Simulation summary

Q: What does r2SCAN+rVV10 give for a neutral Fe vacancy defect (Vac_{Fe}) (site 2 of 3) in ScFe12 in Immm (supercell of 26 atoms)?
A: The density of electronic states g(E) within roughly 0.4 eV on either side of the Fermi level is 0.666 states/eV per atom, the spin polarization near the Fermi level is -51.80 %, the M_tot per cell is 58.99 Bohr magnetons and the largest single-site spin moment (m_max) is 3.226 Bohr magnetons.

Q: What does DFT (PBEsol) give for W2RuIr4Cu(11-20) surface in P3m1 (4.1 Å slab)?
A: The density of electronic states g(E) within roughly 0.2 eV on either side of the Fermi level is 1.375 states/eV per atom.

Task: estimate the r2SCAN meta-GGA result for Y4ScSe4(110) surface in I4/m (18.5 Å slab).
Answer: density of electronic states g(E) within roughly 0.2 eV on either side of the Fermi level 0.760 states/eV per atom

Task: estimate the r2SCAN+SOC result for MgWRh2 in P4/mmm.
Answer: formation energy from the elements -0.32 eV/atom

Q: What does DFT (PBEsol) give for a Mo dopant on an Al site (Mo_{Al}) (next to 8 Al and 3 Mn) in γ2-Mn5Al8 (substitution level 1/16) (remark: doubtful)?
A: The substitution energy E_sub is 0.22 eV.

Q: What does SCAN+rVV10 give for Ga substituting for Sn in Ba3TiSn2O9 in P-3m1 (1 in 4)?
A: The calculated widest DOS gap near the Fermi level EF is 3.363 eV and the calculated energy gap between occupied and unoccupied states is 0.000 eV.

Task: estimate the r2SCAN meta-GGA result for Mg2GaSbN4 in Pmc21.
Answer: cell volume per atom 12.9 A^3/atom

Task: estimate the HISS result for Y4AgIn(110) surface in P4/mmm (10.0 Å slab).
Answer: density of electronic states g(E) within roughly 0.2 eV on either side of the Fermi level 0.922 states/eV per atom

Task: estimate the HSE06 hybrid DFT result for Sr2CuAsO in P21/m.
Answer: cell volume per atom 21.3 A^3/atom

Q: What does r2SCAN meta-GGA give for Sc2IrPt in Cmmm?
A: The density of electronic states g(E) within roughly 0.4 eV on either side of the Fermi level is 0.476 states/eV per atom.

Q: What does DFT (PBEsol) give for a Pt dopant on a Si site (Pt_{Si}) in Cr3Si-type Nb3Si (substitution level 1/8)?
A: The substitution energy E_sub is -0.14 eV.

Q: What does DFT (PBEsol) give for La3YBiSb3 in Amm2?
A: The cell volume per atom is 32.7 A^3/atom.